Simulation summary

formula  symmetry  method  formation enthalpy [eV atom⁻¹]
Rh2InGa  P4/mmm  r²SCAN  -0.62
CsMgGaBr4  P21/m  r2SCAN+rVV10  -1.45
FeRh4Zn2Si  P4/mmm  r²SCAN  -0.59
K2PbIn2O6  C2/m  r²SCAN  -1.62
Zr2ZnIn3  Cmmm  r²SCAN  -0.40
Ba8Y4CuW3O24  I4/mmm  r²SCAN  -3.06
TlZnRuCl6  P312  r2SCAN+rVV10  -1.09
Zr2Pd3Au  P4mm  r²SCAN  -0.80
ZnGa3ON3  P1  r²SCAN  -0.87
ZnAuO2  P-1  r²SCAN  -0.81
Pd6AuBi3  C2/m  r²SCAN  -0.15
Zr3GeSi  Cmmm  r²SCAN  -0.91
CsRb3In2Br6  C2/m  r2SCAN+rVV10  -1.54
NbCrGaC  P-3m1  r²SCAN  -0.33
FeCoNiZn  F-43m  r²SCAN  -0.16
Ca2Rh3P2  C2/m  r²SCAN  -0.92